Computed values

compound & case & functional & remark & Zn 2p3/2 core-level shift with respect to the substrate line [eV] \\
\hline
hydroxylated w-ZnO(0001) with a bridging OH coverage of 5.6 nm⁻² & surface Zn atom (bonded to 3 O, and to O of the adsorbate; 1.2 Å below the adsorbate-free surface's top heavy atom) beside the adsorbed product of the step O-H* + Ti(OiPr)4 → O-Ti(OiPr)3* + iPrOH, adsorption density 0.92 nm⁻² & HSE06 ΔSCF on r²SCAN+rVV10 geometries & its lab check passed, but had no case like this; the slab has an unscreened polarization field; the slab's own field lowers the top's lines by roughly 0.2 eV against the substrate's; the product may have lower forms & 0.31 \\